Calculated properties

When Rb$_2$TeBr$_2$Cl$_2$I$_2$ in C2/m is calculated with DFT-PBEsol (remark: doubtful), the conduction-band effective mass is 0.48 mₑ.